With r2SCAN on HSE06 geometries, we obtain for the tin–lithium complex (SnGa–LiGa) in gallium mononitride (charge 0, spin 1/2, about C1 symmetry, nucleus: Ga with 4 N at 1.94 to 1.95 Å, 3.51 Å from the atom with the most spin) (remark: the isotropic part lacks core polarization; in a test radical the isotropic part was over 25% off the all-electron value) a Fermi contact term for ⁶⁹Ga of -14.0 MHz and an axial hyperfine coupling constant b of ⁶⁹Ga (with A∥ = a + 2b) of 0.52 MHz.